Ba3Ti2O6 (No. 139), tin substituting for titanium, substitution level 1/6 / DFT (r2SCAN) / substitution energy: 3.34 eV
TiRhGe, (11-20) film, about 9 Å thick (on the ordered crystal's own axes), with Co for the outermost Rh / DFT-PBEsol / mean distance to the nearest neighbour: 2.473 Å / height between the outermost atoms: 6.668 Å / distance from a replaced site to the nearest atom of the rest of the film: 2.412 Å
LiP (No. 14), (0 1 0)-oriented surface, film 9.8 angstroms in thickness / r²SCAN+rVV10 / work function: 4.34 eV
Hg2Zn6Se5STe2 (No. 1), two dopants in close proximity / TM (remark: doubtful: it includes the strain energy of another functional's geometry) / interaction energy of the pair (negative for attraction): -0.087 eV
GdIr2Si2 (No. 139), (1 0 0)-oriented surface, film 4.0 angstroms in thickness / DFT (r2SCAN) (remark: not the ground state) / density of states within about 0.2 eV of the Fermi level: 0.649 states/eV per atom / spin polarisation near the Fermi level: 14.94 % / largest spin moment on one atom: 7.117 μB
TiNi8 (No. 139), (1 0 0)-oriented surface, film 3.7 angstroms in thickness / DFT (r2SCAN) / surface energy: 2.59 J/m²
Zr3IrRhAuZn3 (No. 143), lithium substituting for zinc, substitution level 1/9 / DFT (LDA) (remark: doubtful: it includes the strain energy of another functional's geometry) / substitution energy: 0.43 eV
Ir3Zn2Ga (Cmmm) / DFT (r2SCAN) / lattice constant a: 4.259 Å / lattice constant b: 12.78 Å / lattice constant c: 6.025 Å / density: 15.74 g/cm³ / mean distance to the nearest neighbour: 2.593 Å / shortest distance between two atoms: 2.577 Å
beta-SeO2, iron substituting for selenium (site 1 of 2), 6.25% Fe-doped / r²SCAN+rVV10 / mean distance from the doped site to its 3 nearest neighbours: 1.863 Å / change in volume per atom: 0.244 %
BaGeAs (No. 187) / r²SCAN-L / computed band gap: 0.00 eV
CaCu2Ga3 (No. 191), neutral copper-site vacancy, 36-atom supercell, referenced to the pure elements / DFT-PBEsol / formation energy: 0.52 eV
SrPdAuGa2 (No. 67), neutral antisite palladium on the gallium sublattice (4-fold site), supercell size: 30 atoms / OFR2 / density of states within about 0.4 eV of the Fermi level: 0.488 states/eV per atom
AcLaS4 (No. 8), (0 1 0)-oriented surface, film 7.7 angstroms in thickness / HISS+SOC / ionization potential: 5.22 eV
Ba2PbF6 (No. 71), (0 0 1)-oriented surface, film 19.2 angstroms in thickness / r²SCAN+rVV10 / surface energy: 0.61 J/m²
Sc4S5Se (No. 12), (0 1 0)-oriented surface, film 5.5 angstroms in thickness / DFT-PBEsol / surface energy: 0.89 J/m²
Cu6NbWTe8 (P-4m2), neutral Cu-on-Te antisite (next to 3 Cu and 1 W), 32-atom cell, from the pure elements / hybrid DFT (HSE06) (remark: doubtful: it includes the strain energy of another functional's geometry) / formation energy: 2.65 eV
MnFePtNi (Imm2), neutral Ni-on-Mn antisite, 32-atom cell, from the pure elements / OFR2 (remark: doubtful: it includes the strain energy of another functional's geometry) / formation energy: 0.30 eV
Mg2Cd3S3Te2 (Cm), Sb substituting for S (site 2 of 3), 1 in 9 / DFT-PBEsol / computed widest gap near the Fermi level: 0.527 eV / computed gap between filled and empty levels: 0.000 eV
full-Heusler TiFe2Si / SevenNet-l3i5 (machine-learned potential) / bulk modulus: 247 GPa
InGaSSe (No. 12), arsenic substituting for sulfur, substitution level 1/6 / rVV10 / substitution energy: 1.78 eV
Ti2FeAl3 (P63/mmc), (10-10) surface, 8.7 Å film / hybrid DFT (HSE06) / density of states within about 0.2 eV of the Fermi level: 0.372 states/eV per atom / spin polarisation near the Fermi level: -18.75 % / largest spin moment on one atom: 2.649 μB
In4Ga2Te3Se3 (Cm) / PET-OMat-S+D3(BJ) (machine-learned potential) / formation energy: -0.38 eV per atom
TaCo2 (No. 227), rhenium substituting for cobalt, substitution level 1/16 / hybrid DFT (HSE06) (remark: doubtful: it includes the strain energy of another functional's geometry) / substitution energy: -4.22 eV
Hf2ZrN (Pnna), (100) surface, 11.1 Å film / DFT-PBEsol / computed band gap: 0.00 eV
SrPdIn2Ga2 (No. 36) / hybrid DFT (HSE06) / density of states within about 0.4 eV of the Fermi level: 0.328 states/eV per atom / shear modulus (Hill average): 26.44 GPa / Young's modulus (Hill average): 68.28 GPa / highest zone-centre vibration of the computed cell: 191.8 cm⁻¹ / energy of mixing from SrPdIn4 and SrPdGa4 in the Cmcm structure: 36.81 meV/atom / Poisson's ratio (Hill average): 0.291
Cu6SbAsSe8 (No. 38) / DFT (r2SCAN) / mean distance from Sb to its 4 nearest neighbours: 2.637 Å
ScAlO3 (No. 221) / DFT (r2SCAN) / lattice constant a: 3.610 Å / density: 4.231 g/cm³ / mean distance to the nearest neighbour: 1.955 Å / mean distance from Sc to its 12 nearest neighbours: 2.553 Å [lab value: ScAlO3 (perovskite, Pnma): density = 4.28 g/cm³]
TaNbAsP (No. 7), neutral arsenic-site vacancy (site 2 of 2), supercell size: 32 atoms / hybrid DFT (HSE06) / computed gap between filled and empty levels: 0.000 eV
Ba2CuO3 (No. 71), arsenic substituting for oxygen (next to 2 Cu), substitution level 1/15 / vdW-DF / density of states within about 0.4 eV of the Fermi level: 0.207 states/eV per atom
MnRh2TeO8 (No. 10) / DFT-PBEsol / density of states within about 0.4 eV of the Fermi level: 0.411 states/eV per atom / spin polarisation near the Fermi level: 10.12 % / largest spin moment on one atom: 2.088 μB
Ti2TaW2N5 (No. 156), neutral antisite tungsten on the titanium sublattice (site 2 of 2), supercell size: 40 atoms / hybrid DFT (HSE06) / density of states within about 0.4 eV of the Fermi level: 0.269 states/eV per atom
HfZr3N4 (No. 187), neutral zirconium-site vacancy (site 1 of 2), 32-atom supercell, referenced to the pure elements / DFT (LDA) (remark: doubtful: it includes the strain energy of another functional's geometry) / formation energy: 5.18 eV